r2SCAN+rVV10 on rev-vdW-DF2 geometries gives an ordered monolayer of the phosphonic acid C11H26NO3P (R-PO(OH)2 → RPO3H* + H*, R = 11-aminoundecyl, H* on a surface anion) on bare AlN(10-10) (4.32 molecules per nm², 2 per cell) (remark: this kind of calculation missed its lab check; such changes were mostly too negative; protons moved, so the layer isn't quite the equation's product; the molecules pull a cation off the surface, and may etch it) a change in work function on coating (the step in the vacuum level, with no band bending) of -1.61 eV.
optB88-vdW on rev-vdW-DF2 geometries gives an ordered monolayer of the phosphonic acid C12H27O3P (R-PO(OH)2 → RPO3H* + ½ H2, R = dodecyl) on bare WC(0001), ending in W (4.55 × 10¹⁴ molecules/cm², 1 per cell) (remark: this kind of calculation missed its lab check; such changes were mostly too negative; noisy by about 0.05 eV) a change in work function on coating of -2.84 eV.
rev-vdW-DF2 predicts that an ordered monolayer of the amine C6H7N (R-NH2 → RNH2*, R = phenyl) on clean β-Ga₂O₃ (010) surface (2.91 × 10¹⁴ molecules/cm², 2 per cell) (remark: this kind of calculation missed its lab check; such changes were mostly too negative) has a change in work function on coating (the step in the vacuum level, with no band bending) of -1.48 eV.
rev-vdW-DF2 predicts that an ordered monolayer of the amine C6H7N (R-NH2 → RNH2*, R = phenyl) on (0001) face of bare titanium (3.85 × 10¹⁴ molecules/cm², 2 per cell) (remark: this kind of calculation missed its lab check; r2SCAN+rVV10's magnetism here may be an artefact; such changes were mostly too negative; not every molecule is bonded to the surface; a ring has leant over, and binds through its carbons; without spin, though the layer may be magnetic) has a change in work function on coating of -1.32 eV.